LAK on r²SCAN geometries run on amorphous phase of In-Ga-Zn-O with 5:1:3 cation stoichiometry, O atom (bonded to 2 In and 2 Zn; 3.88 Å from the defect) at interstitial H (charge +1; as a hydroxyl; nearest metals Zn at 2.4 Å, In at 2.7 Å, Ga at 2.8 Å, In at 2.8 Å and Zn at 3.0 Å) (remark: such values missed their lab check; a learned potential made the glass) finished: quadrupole coupling C_Q of ¹⁷O = 2.03 MHz
HSE06 on r²SCAN geometries run on low-density non-crystalline InGaZnO4 (mass density 5.24 g/cm³), O atom (bonded to 4 In at 2.11 to 2.25 Å), pristine, quenched model 2 (remark: such values missed their lab check; a learned potential made the glass) finished: quadrupole coupling C_Q of ¹⁷O = -2.40 MHz
r2SCAN run on Ga2O3 in the amorphous phase, O atom (bonded to 3 Ga; 2.65 Å from the defect) at an O vacancy holding one H (charge +1; as H on metal; the missing O was bonded to 4 Ga; nearest metals Ga at 1.8 Å, Ga at 2.1 Å, Ga at 2.2 Å, Ga at 2.3 Å and Ga at 3.4 Å) (remark: such values missed their lab check; a learned potential made the glass) finished: quadrupole coupling C_Q of ¹⁷O = 4.72 MHz, field-gradient asymmetry η = 0.81
LAK on r²SCAN geometries run on amorphous InZnO_x (In/Zn = 1/5), O atom (bonded to 1 In and 3 Zn at 1.94 to 2.20 Å), pristine, quenched model 1 (remark: such values missed their lab check; a learned potential made the glass) finished: quadrupole coupling C_Q of ¹⁷O = -2.49 MHz
HSE06 on r²SCAN geometries run on amorphous In-Ga-Zn oxide (In:Ga:Zn = 1:3:6), O atom (bonded to 1 Ga and 2 Zn; 3.43 Å from the defect) at interstitial H (charge -1; as a hydroxyl; nearest metals Zn at 2.5 Å, Zn at 2.5 Å, Zn at 2.6 Å, Zn at 2.8 Å and Zn at 3.0 Å) (remark: such values missed their lab check; a learned potential made the glass; it may ionize in a larger cell; metals trap two of the electrons, and in HSE06 such forms are almost never as stable as charge +1) finished: quadrupole coupling C_Q of ¹⁷O = 5.74 MHz
HSE06 on r²SCAN geometries run on amorphous GaZnO_x (Ga/Zn = 1/5), O atom (bonded to 1 Ga and 3 Zn; 2.91 Å from the defect) at an O vacancy holding one H (charge -1; as H on metal; the missing O was bonded to 2 Ga and 1 Zn; nearest metals Ga at 1.7 Å, Zn at 1.8 Å, Ga at 2.5 Å, Zn at 3.1 Å and Zn at 3.3 Å) (remark: such values missed their lab check; a learned potential made the glass; metals trap two of the electrons, and in HSE06 such forms are almost never as stable as charge +1) finished: quadrupole coupling C_Q of ¹⁷O = 2.73 MHz
r2SCAN run on amorphous In-Ga-Zn oxide (In:Ga:Zn = 4:2:3), O atom (bonded to 3 In and 1 Ga; 2.82 Å from the defect) at an O vacancy holding two H (charge 0; as two H on metals; the missing O was bonded to 3 In and 1 Zn; nearest metals Zn at 2.1 Å, In at 2.2 Å, In at 2.3 Å, In at 2.5 Å and Zn at 3.1 Å) (remark: such values missed their lab check; a learned potential made the glass) finished: quadrupole coupling C_Q of ¹⁷O = -1.67 MHz, field-gradient asymmetry η = 0.68
r2SCAN run on amorphous In-Ga-Zn oxide (In:Ga:Zn = 1:3:2), O atom (bonded to 2 In, 1 Ga and 1 Zn; 3.58 Å from the defect) at interstitial H (charge -1; as a hydroxyl; nearest metals Zn at 2.6 Å, Ga at 2.6 Å, Ga at 2.7 Å, In at 3.3 Å and In at 3.3 Å) (remark: such values missed their lab check; a learned potential made the glass; metals trap two of the electrons, and in HSE06 such forms are almost never as stable as charge +1) finished: quadrupole coupling C_Q of ¹⁷O = 2.14 MHz, field-gradient asymmetry η = 0.70
r2SCAN run on amorphous InZnO_x (In/Zn = 1/1), O atom (bonded to 3 In and 1 Zn at 2.01 to 2.26 Å), pristine, quenched model 2 (remark: such values missed their lab check; a learned potential made the glass) finished: quadrupole coupling C_Q of ¹⁷O = 2.53 MHz, field-gradient asymmetry η = 0.51
HSE06 on r²SCAN geometries run on amorphous phase of In-Ga-Zn-O with 3:1:1 cation stoichiometry, O atom (bonded to 4 In; 3.93 Å from the defect) at an O vacancy (charge +2; the missing O was bonded to 1 In and 2 Ga; nearest metals Ga at 2.0 Å, In at 2.1 Å, Ga at 2.3 Å, Zn at 2.7 Å and In at 3.4 Å) (remark: such values missed their lab check; a learned potential made the glass) finished: quadrupole coupling C_Q of ¹⁷O = -1.98 MHz
HSE06 on r²SCAN geometries run on amorphous GaZnO_x (Ga/Zn = 1/2), O atom (bonded to 1 Ga and 3 Zn; 3.01 Å from the defect) at an O vacancy (charge 0; the missing O was bonded to 2 Ga and 1 Zn; nearest metals Ga at 1.6 Å, Ga at 1.6 Å, Zn at 2.9 Å, Zn at 3.4 Å and Zn at 3.4 Å) (remark: such values missed their lab check; a learned potential made the glass; includes a lasting rearrangement of the glass; the sign means little, as η is near 1) finished: quadrupole coupling C_Q of ¹⁷O = 1.43 MHz
HSE06 on r²SCAN geometries run on In2O3 in the amorphous phase, O atom (bonded to 3 In at 2.10 to 2.26 Å), pristine, quenched model 2 (remark: such values missed their lab check; a learned potential made the glass) finished: quadrupole coupling C_Q of ¹⁷O = 5.96 MHz